Computed values

gas-phase reaction Ru(PhEt)(tBu-dad) → Ru(PhEt) + tBu-dad, PhEt: ethylbenzene, tBu-dad: 1,4-di-tert-butyl-1,4-diazabutadiene by PBE0-D3(BJ) → d_reactant(Ru-N), leaving ligand 2.012 Å, total bond order to the leaving ligand (Wiberg-Mayer analysis) 1.56, atoms-in-molecules (AIM) charge on the leaving ligand in the reactant -0.57 e, D_e to unrelaxed fragments 469 kJ/mol